Computed values

| formula | space group | system | method | remark | result |
|---|---|---|---|---|---|
| ordered CuTe0.5Se0.5 | P3m1, No. 156 | - | PBEsol | - | density of states within about 0.4 eV of the Fermi level 0.335 states/eV per atom |
| N6 Nb3 Ta2 Ti1 | P3m1, No. 156 | Cl(N) center (site 5 of 6), 4.17% Cl doping | vdW-DF-cx | - | density of states within about 0.4 eV of the Fermi level 0.237 states/eV per atom |
| Hf1 N4 Ti2 Zr1 | I-4m2, No. 119 | - | r2SCAN | - | density of states within about 0.4 eV of the Fermi level 0.409 states/eV per atom |
| yttrium monoselenide | I4/mmm, No. 139 | Y(i)^{0} center, -2% biaxial strain in the (001) plane, 32-atom supercell | PBE | - | density of states within about 0.4 eV of the Fermi level 0.493 states/eV per atom |
| Pd4 Pt2 Si3 | Amm2, No. 38 | - | r2SCAN | doubtful | density of states within about 0.4 eV of the Fermi level 0.196 states/eV per atom |
| Ga1 Ge2 Sb1 Te5 | P3m1, No. 156 | Bi(Sb) center, on 1 of 4 sublattice sites | r2SCAN | - | density of states within about 0.4 eV of the Fermi level 0.287 states/eV per atom |
| Al1 Ba1 Ge1 | P-6m2, No. 187 | - | revPBE+D3(BJ) | - | density of states within about 0.4 eV of the Fermi level 0.524 states/eV per atom |
| GeSi4C | Imm2 | neutral Si vacancy (site 1 of 4), 30-atom cell | PBEsol | - | density of states within about 0.4 eV of the Fermi level 0.072 states/eV per atom |
| WTaTe4 | P-6m2 | Bi substituting for Ta, 1 in 4 | rev-vdW-DF2 | - | density of states within about 0.4 eV of the Fermi level 0.367 states/eV per atom |
| Al6 Ta1 Ti1 | P4/mmm, No. 123 | V(Ta)^{0} center, supercell size: 32 atoms | TPSS | - | density of states within about 0.4 eV of the Fermi level 0.318 states/eV per atom |
| Hf1 Nb2 O8 Zr1 | P422, No. 89 | - | PBE | doubtful | density of states within about 0.4 eV of the Fermi level 0.537 states/eV per atom |
| tungsten mononitride | P6_3/mmc, No. 194 | V(W)^{0} center (site 1 of 2), supercell size: 32 atoms | PBEsol | - | density of states within about 0.4 eV of the Fermi level 0.332 states/eV per atom |
| palladium(II) selenide | P-3m1, No. 164 | Se(Pd)^{0} center, supercell size: 36 atoms | r2SCAN | - | density of states within about 0.4 eV of the Fermi level 0.531 states/eV per atom |
| In3 N1 P1 Sb1 | P3m1, No. 156 | V(P)^{0} center, supercell size: 24 atoms | PBEsol | - | density of states within about 0.4 eV of the Fermi level 0.284 states/eV per atom |
| ordered Hf0.75Zr0.25N | Pm-3m, No. 221 | Zr(Hf)^{0} center, supercell size: 32 atoms | WC | - | density of states within about 0.4 eV of the Fermi level 0.296 states/eV per atom |
| hafnium carbide | I4/mmm, No. 139 | (001) biaxial strain, ε_∥ = +1% | PBEsol | - | density of states within about 0.4 eV of the Fermi level 0.141 states/eV per atom |
| Al1 Cu1 Ni1 | P3m1, No. 156 | Cd(Cu) center, 25% Cd doping | PBE | - | density of states within about 0.4 eV of the Fermi level 0.595 states/eV per atom |
| Cd1 Cu3 O4 | P3m1, No. 156 | V(O)^{0} center (site 3 of 4), supercell size: 32 atoms | r2SCAN | - | density of states within about 0.4 eV of the Fermi level 0.772 states/eV per atom |
| C1 Ge1 Si2 | R3m, No. 160 | V(Si)^{0} center (4-fold site), supercell size: 28 atoms | PBE+D3(BJ) | - | density of states within about 0.4 eV of the Fermi level 0.111 states/eV per atom |
| Ir2 Ti1 Zn1 | Fm-3m, No. 225 | W(Ti) center, 25% W doping | AM05 | doubtful | density of states within about 0.4 eV of the Fermi level 0.565 states/eV per atom |
| MnRuAs | P-62m | - | PBE+rVV10L | - | density of states within about 0.4 eV of the Fermi level 0.571 states/eV per atom; spin polarisation near the Fermi level -28.80 %; largest spin moment on one atom 3.591 μB |
| C2 Sc1 Ta1 | R-3m, No. 166 | Zr(Ta) center, on 1 of 7 sublattice sites | PBEsol | - | density of states within about 0.4 eV of the Fermi level 0.183 states/eV per atom |
| Co2 Cu1 Ni3 | Cm, No. 8 | - | rSCAN | - | density of states within about 0.4 eV of the Fermi level 0.942 states/eV per atom; spin polarisation near the Fermi level -69.03 %; largest spin moment on one atom 1.968 μB |
| Se4 Ta1 W1 | P-6m2, No. 187 | Bi(Se) center (next to 3 Ta), 25% Bi doping | PBEsol | - | density of states within about 0.4 eV of the Fermi level 0.229 states/eV per atom |